Computed values

We ran DFT (r2SCAN) on GaAl$_5$Sr$_4$ (Amm2) and found that its mean distance from Al to its 2 nearest neighbours is 2.593 Å.